DFT results

H-decorated V_Ga near the Al2O3/GaN(0001) interface, Al2O3/GaN interface 1, gallium-polar (0001) orientation of the GaN, 0.8 Å into the GaN
functional: DFT (r2SCAN)
remark: one site in one model; includes a wider rearrangement of the stack; not checked against measurements
binding energy (positive if bound) relative to interstitial H 5.1 Å into the GaN, Fermi level at the CBM of GaN: 3.71 eV